Computed values

Mg2Mn3O8 [P4332] by HSE06 (remark: the magnetic order is undecided) => largest atomic moment 2.52 μB, magnetisation 0.25 T, lead of parallel spins over the best other order -0.1 meV per magnetic atom
Sr2GeVO6 [I4/mmm], ion: O, by: vacancy, directions: 3 by r²SCAN+U (on a learned potential's structures, which DFT didn't relax again where its forces were small, with any size correction from that potential's own relaxations) (remark: here with no correction for the supercell's size) => migration barrier for O by vacancies in all three directions 0.40 eV